DFT results

Compound, Symmetry, Case, Method, Remark, Energy of formation [eV/atom], measured
ScGaSi2O7, C2, -, DFT-r2SCAN, -, -3.0, -
Ga4Te3S, P3m1, -, PET-OMat-S+D3(BJ) (machine-learned potential), -, -0.4, -
4H-germanium carbide, P63mc, input structure: variant 1 in space group P63mc, TPSS, doubtful: it includes the strain energy of another functional's geometry, 0.4, -
Ga6SbBi5, Pmm2, -, DFT-r2SCAN, -, -0.1, -
MgZn3S2Se2, Amm2, -, DFT (LDA), -, -0.9, -
Sn2GeC2, R3m, -, MACE-MPA-0 (machine-learned potential), -, 0.7, -
LiAgIn2S4, I-4, -, DFT-PBE, -, -0.7, -
ZrSn2SiO8, C2/m, -, DFT-PBEsol, doubtful: it includes the strain energy of another functional's geometry, -2.3, -
Pt2Cu3Al3, P-6m2, -, DFT-PBE, -, -0.5, -
Rb2AuGaH6, Fm-3m, -, PET-MAD-S 1.6 (machine-learned potential), -, -0.1, -
MgCdCrO4, Imma, -, PBE+U, -, -2.0, -
In2TeSe, R3m, -, vdW-DF-C09, -, -0.4, -
KLaRu2O6, I-42m, -, DFT-PBEsol, doubtful, -1.8, -
CdNiO2, P3m1, -, DFT-r2SCAN, -, -0.9, -
Cs4F2ICl, P4/mbm, -, DFT (LDA), doubtful: it includes the strain energy of another functional's geometry, -2.3, -
SrLaCuO4, Cmcm, -, MACE-MPA-0 (machine-learned potential), -, -2.4, -
W3VSe4Te4, P3m1, -, PW91, doubtful: it includes the strain energy of another functional's geometry, -0.3, -
InP, P4/nmm, -, PET-MAD-S 1.6 (machine-learned potential), doubtful: it includes the strain energy of another functional's geometry, 0.1, InP (F-43m): formation enthalpy = -88.7 kJ/mol (298 K)
BaSnO2S, P4/mmm, -, MACE-MPA-0 (machine-learned potential), -, -1.7, -
Na3TlF6, Fm-3m, -, DFT-r2SCAN, -, -2.5, -
PbSi3C4, R3m, -, SevenNet-0 (machine-learned potential), -, 0.9, -
HfNbAlC, P-3m1, -, TPSS, doubtful: it includes the strain energy of another functional's geometry, -0.7, -
MgCo6Ga6, P6/mmm, -, DFT-PBE, doubtful: it includes the strain energy of another functional's geometry, -0.2, -
InGa3Se4, P3m1, -, r2SCAN+rVV10+SOC, -, -0.7, -
PdCo2, P-3m1, -, DFT-r2SCAN, doubtful: it includes the strain energy of another functional's geometry, 0.1, -
hafnium(IV) silicate, Pmn21, -, DFT-PBE, doubtful: it includes the strain energy of another functional's geometry, -2.9, "HfSiO4 (hafnon (zircon structure), I41/amd): formation enthalpy = -2050.6 kJ/mol (298 K, drop solution calorimetry)"
Pt2GeSi, P4/mmm, -, MACE-MPA-0 (machine-learned potential), -, -0.3, -
Rb3CuMnO4, Cmcm, -, PBE+U, -, -1.5, -
PbMn4SeTe4, R3m, -, DFT-PBEsol, -, 0.0, -
InGa2Al3N6, P31m, -, PET-MAD-S 1.6 (machine-learned potential), -, -1.0, -
ScInN2, P4/mmm, -, PET-OMat-S (machine-learned potential), -, -0.8, -
PbCaFeTaO6, F-43m, -, DFT-PBE, -, -2.1, -